First-principles data

formula; space group; method; result
Pd-Co-Pt-Ni compound Pd6CoPtNi4; Amm2; DFT (PBEsol); "density 11.97 g/cm³; mean distance to the nearest neighbour 2.596 Å; lattice constant a 2.682 Å; lattice constant b 5.327 Å; lattice constant c 21.90 Å; mean distance from the Pd site to its 12 nearest neighbours 2.643 Å"
Zn2Hg2SSe3; P-421m; HSE06 hybrid DFT; "density 6.573 g/cm³; mean distance to the nearest neighbour 2.488 Å; lattice constant a 5.841 Å; lattice constant c 11.86 Å; mean distance from the Hg site to its 4 nearest neighbours 2.631 Å"